{"compound": "AlIrLa", "system": "(010)-oriented film, around 8 Å in thickness, indices relative to the ordered structure's axes, outermost Al exchanged for In", "method": "MS0", "density of states N(E) averaged over approximately E_F ± 0.2 eV [states/eV per atom]": 0.760}
{"compound": "Ba2CuO4", "space_group": "I4/mmm", "system": "(001) surface, 6.4 Å film", "method": "r²SCAN+D3(BJ)-ATM", "density of states N(E) averaged over approximately E_F ± 0.2 eV [states/eV per atom]": 0.657}
{"compound": "Pd3Ta2", "space_group": "I4/mmm, no. 139", "method": "DFT-r2SCAN", "density of states N(E) averaged over approximately E_F ± 0.2 eV [states/eV per atom]": 0.636}
{"compound": "Al5RhRu4", "system": "(110)-oriented film, approx. thickness: 9 Å, orientation: {310} (parent cubic basis), substitution: Ga for outermost Al", "method": "DFT-HSE06", "density of states N(E) averaged over approximately E_F ± 0.2 eV [states/eV per atom]": 0.474}
{"compound": "BiInS2", "system": "(100)-oriented film, around 12 Å in thickness, indices relative to the ordered structure's axes, outermost S exchanged for Te", "method": "HISS+SOC", "density of states N(E) averaged over approximately E_F ± 0.2 eV [states/eV per atom]": 0.166}
{"compound": "hexagonal TaSi2(11-20)", "system": "slab thickness = 3.2 Å", "method": "r²SCAN+SOC", "remark": "doubtful", "density of states N(E) averaged over approximately E_F ± 0.2 eV [states/eV per atom]": 0.452}
{"compound": "AuV2S4", "space_group": "Imm2, no. 44", "method": "DFT-r2SCAN", "density of states N(E) averaged over approximately E_F ± 0.2 eV [states/eV per atom]": 0.695}
{"compound": "Rh2CsAs2(101)", "space_group": "I4/mmm, no. 139", "system": "slab thickness = 11.5 Å", "method": "DFT (LDA)", "density of states N(E) averaged over approximately E_F ± 0.2 eV [states/eV per atom]": 0.486}
{"compound": "In4CuNi", "system": "(101)-oriented film, approximately 7 Å thick, {111} in cubic notation", "method": "optPBE-vdW", "density of states N(E) averaged over approximately E_F ± 0.2 eV [states/eV per atom]": 0.494}
{"compound": "ordered Hf0.5Ti0.5N(100)", "space_group": "C2/m, no. 12", "system": "slab thickness = 9.3 Å", "method": "DFT (LDA)", "density of states N(E) averaged over approximately E_F ± 0.2 eV [states/eV per atom]": 0.399}
{"compound": "Zr2CoSi", "space_group": "Pmc21", "system": "(010) surface, 15.9 Å film", "method": "optB88-vdW", "density of states N(E) averaged over approximately E_F ± 0.2 eV [states/eV per atom]": 1.081}
{"compound": "MnB", "space_group": "Cmcm, no. 63", "method": "r²SCAN+rVV10", "density of states N(E) averaged over approximately E_F ± 0.2 eV [states/eV per atom]": 0.311, "average band velocity magnitude at E_F [10⁵ m/s]": 3.380, "DOS spin polarization near E_F [%]": 9.87, "highest spin moment of any atom [μB]": 2.214}
{"compound": "CoZr2Ge2(010)", "space_group": "C2/m, no. 12", "system": "slab thickness = 5.9 Å", "method": "r²SCAN+rVV10", "density of states N(E) averaged over approximately E_F ± 0.2 eV [states/eV per atom]": 0.969}
{"compound": "In3Cu2Y3(10-10)", "space_group": "P-62m, no. 189", "system": "slab thickness = 12.9 Å", "method": "DFT-HSE06", "density of states N(E) averaged over approximately E_F ± 0.2 eV [states/eV per atom]": 0.671}
{"compound": "Cu2Ag2Co3(100)", "space_group": "I4mm, no. 107", "system": "slab thickness = 6.6 Å", "method": "HISS", "density of states N(E) averaged over approximately E_F ± 0.2 eV [states/eV per atom]": 0.236, "DOS spin polarization near E_F [%]": -12.95, "highest spin moment of any atom [μB]": 2.007}
{"compound": "NiMgN(110)", "space_group": "P4/mmm, no. 123", "system": "slab thickness = 8.8 Å", "method": "DFT-HSE06", "density of states N(E) averaged over approximately E_F ± 0.2 eV [states/eV per atom]": 0.157, "DOS spin polarization near E_F [%]": -91.63, "highest spin moment of any atom [μB]": 0.861}
{"compound": "Ga2Ag2MgSr(10-10)", "space_group": "P-3m1, no. 164", "system": "slab thickness = 11.6 Å", "method": "AM05", "density of states N(E) averaged over approximately E_F ± 0.2 eV [states/eV per atom]": 0.525}
{"compound": "CuBaSi(11-20)", "space_group": "P-6m2, no. 187", "system": "slab thickness = 10.3 Å", "method": "DFT-HSE06", "density of states N(E) averaged over approximately E_F ± 0.2 eV [states/eV per atom]": 0.483}
{"compound": "YCo2Ga2", "space_group": "I4/mmm", "method": "DFT-PBEsol", "density of states N(E) averaged over approximately E_F ± 0.2 eV [states/eV per atom]": 0.590, "arithmetic mean of the Voigt and Reuss shear moduli [GPa]": 49.82, "polycrystalline Young's modulus (Hill) [GPa]": 132.0, "c11 [GPa]": 177.0, "c12 [GPa]": 101.6, "c13 [GPa]": 97.48}
{"compound": "Mo2W4Nb(100)", "space_group": "Fmm2, no. 42", "system": "slab thickness = 7.9 Å", "method": "HISS", "density of states N(E) averaged over approximately E_F ± 0.2 eV [states/eV per atom]": 0.594}
{"compound": "TaPt", "space_group": "P4/mmm", "system": "(101) surface, 18.4 Å film", "method": "r²SCAN+SOC", "density of states N(E) averaged over approximately E_F ± 0.2 eV [states/eV per atom]": 0.653}
{"compound": "Cu2NiCo4(11-20)", "space_group": "R3m, no. 160", "system": "slab thickness = 4.9 Å", "method": "DFT-r2SCAN", "density of states N(E) averaged over approximately E_F ± 0.2 eV [states/eV per atom]": 0.691, "highest spin moment of any atom [μB]": 2.127}
{"compound": "Cu4Au(010)", "space_group": "Immm, no. 71", "system": "slab thickness = 3.5 Å", "method": "DFT-PBEsol", "remark": "doubtful", "density of states N(E) averaged over approximately E_F ± 0.2 eV [states/eV per atom]": 0.335}
{"compound": "RhW(101)", "space_group": "P4/mmm, no. 123", "system": "slab thickness = 4.5 Å", "method": "DFT-PBEsol", "density of states N(E) averaged over approximately E_F ± 0.2 eV [states/eV per atom]": 1.062}
{"compound": "VInCGe", "space_group": "R3m, no. 160", "system": "two-dimensional structure, 1-layer-thick film", "method": "r²SCAN+rVV10", "density of states N(E) averaged over approximately E_F ± 0.2 eV [states/eV per atom]": 0.457}
{"compound": "In2Rh(111)", "space_group": "Fm-3m, no. 225", "system": "slab thickness = 10.9 Å", "method": "r²SCAN+SOC", "density of states N(E) averaged over approximately E_F ± 0.2 eV [states/eV per atom]": 0.543}
{"compound": "AlTiN", "space_group": "I-4m2, no. 119", "method": "DFT-HSE06", "density of states N(E) averaged over approximately E_F ± 0.2 eV [states/eV per atom]": 0.418}
{"compound": "MgSc2Au4In", "system": "(11-20) film, about 12 Å thick ({110} on the underlying cubic axes)", "method": "HSEsol", "density of states N(E) averaged over approximately E_F ± 0.2 eV [states/eV per atom]": 0.404}
{"compound": "NiRh", "space_group": "I41/amd, no. 141", "method": "HSEsol", "remark": "doubtful: a missing or small moment may come from starting with too little spin, or none", "density of states N(E) averaged over approximately E_F ± 0.2 eV [states/eV per atom]": 0.866}
{"compound": "Pt4W(110)", "space_group": "I4/m, no. 87", "system": "slab thickness = 13.2 Å", "method": "DFT-HSE06", "density of states N(E) averaged over approximately E_F ± 0.2 eV [states/eV per atom]": 0.523}
{"compound": "PtSi", "system": "(101) film, about 8 Å thick, with Co for the outermost Pt", "method": "DFT-HSE06", "density of states N(E) averaged over approximately E_F ± 0.2 eV [states/eV per atom]": 0.338}
{"compound": "Pd2Te3", "system": "(10-10)-oriented film, t ≈ 11 Å, outermost Te atoms replaced with S", "method": "DFT-HSE06", "density of states N(E) averaged over approximately E_F ± 0.2 eV [states/eV per atom]": 0.259}